At the PBEsol+SOC level, hexagonal AuTmGe (space group No. 186) shows a net spin moment of 0.43 μ_B/atom.